Within r²SCAN+rVV10, Pca2₁ HfO$_2$ with 6.25% Si on the cation sites (lattice-matched to the polar phase's (001) plane under 0% biaxial strain, own minimum-energy orientation, cation disorder from a single Hf$_{30}$Si$_2$O$_{64}$ SQS) (remark: not checked against measurements) is found to have a shortest edge length of the pseudo-cubic unit cell of 4.988 Å, a middle pseudocubic lattice parameter of 5.017 Å and a longest edge of the pseudocubic cell of 5.270 Å.